First-principles data

According to GGA-PBE, InAl2 [P-3m1, trigonal] has a near-Fermi-level density of states (DOS, window half-width ≈ 0.2 eV) of 0.426 states/eV per atom and an average electron speed at the Fermi level of 12.93 10⁵ m/s.
According to rev-vdW-DF2, Ir3Al [Pm-3m] (on the lattice of Ir3In) has a near-Fermi-level density of states (DOS, window half-width ≈ 0.2 eV) of 1.178 states/eV per atom and an average electron speed at the Fermi level of 2.980 10⁵ m/s.
According to SCAN, GeInSbS4 [I-4m2, tetragonal] has a near-Fermi-level density of states (DOS, window half-width ≈ 0.2 eV) of 0.113 states/eV per atom.
According to GGA-PBEsol, L12 ScIr3 has a near-Fermi-level density of states (DOS, window half-width ≈ 0.2 eV) of 1.011 states/eV per atom and an average electron speed at the Fermi level of 4.074 10⁵ m/s.
At the r²SCAN level, HgAg3 [Pm-3m] (on the lattice of HgTi3) shows a near-Fermi-level density of states (DOS, window half-width ≈ 0.2 eV) of 0.233 states/eV per atom and an average electron speed at the Fermi level of 14.23 10⁵ m/s.
At the PBE+D3(BJ) level, NbWS2Se2 [P3m1, trigonal] shows a near-Fermi-level density of states (DOS, window half-width ≈ 0.2 eV) of 0.460 states/eV per atom.
According to GGA-PBEsol, Ru7Co [Pmmm] has a near-Fermi-level density of states (DOS, window half-width ≈ 0.2 eV) of 1.187 states/eV per atom, a spin polarization around the Fermi energy of -6.98 % and a maximum atom-resolved spin moment of 1.213 μB.
At the revPBE level, AuLi2AsTe4 [P-42m] (-2.4% biaxial strain in the (110) plane) shows a near-Fermi-level density of states (DOS, window half-width ≈ 0.2 eV) of 0.412 states/eV per atom.
At the GGA-PBE level, NbAg [Cmmm, orthorhombic] shows a near-Fermi-level density of states (DOS, window half-width ≈ 0.2 eV) of 0.758 states/eV per atom, an average electron speed at the Fermi level of 5.424 10⁵ m/s, a GH of 41.82 GPa and a VRH-averaged elastic modulus E of 113.8 GPa.
Experiment gives W (Im-3m) a shear modulus of 160 GPa (298 K, annealed), a Young's modulus of 390 GPa (fiber), a C11 of 523.27 GPa (bcc, single crystal, 300 K, adiabatic) and a C12 of 204 GPa (bcc, 298 K). At the GGA-PBEsol level, W [Im-3m] shows a near-Fermi-level density of states (DOS, window half-width ≈ 0.2 eV) of 0.460 states/eV per atom, an average electron speed at the Fermi level of 8.228 10⁵ m/s, a GH of 158.6 GPa, a VRH-averaged elastic modulus E of 409.1 GPa, an elastic tensor component C11 of 547.9 GPa and an elastic tensor component C12 of 212.5 GPa.
At the PBE+D3(BJ) level, rock-salt LaS shows a near-Fermi-level density of states (DOS, window half-width ≈ 0.2 eV) of 0.548 states/eV per atom and an average electron speed at the Fermi level of 7.218 10⁵ m/s.
At the GGA-PBE level, Fe6GaSb [P-6m2, hexagonal] (ferromagnetic order) shows a near-Fermi-level density of states (DOS, window half-width ≈ 0.2 eV) of 0.668 states/eV per atom, a spin polarization around the Fermi energy of -16.09 % and a maximum atom-resolved spin moment of 2.361 μB.